Computed values

Boltzmann equation in r²SCAN+rVV10 gives SiTeS [P2_1/c] a Wigner coherence term as a fraction of the total lattice thermal conductivity at 300 K (r2SCAN, Boltzmann transport) of 2.99 % and an average phonon broadening relative to mode frequency at 300 K from the BTE with the r2SCAN functional of 1.29 %.